DFT results

a free-standing (10-11) film of 6 cation layers cut from hexagonal (P-3m1) La2O3, indexed on a 3.9 × 3.9 × 6.1 Å cell, 2×1 cell, with 3 H2O taken up on each face per 55 Å² cell by r2SCAN+rVV10 (remark: not checked against measurements) -> average Bader charge per cation in cation layer 1 from each surface, both sides averaged 2.14 e, average Bader charge per cation in cation layer 2 from each surface, both sides averaged 2.09 e, average Bader charge per cation in cation layer 3 from each surface, both sides averaged 2.08 e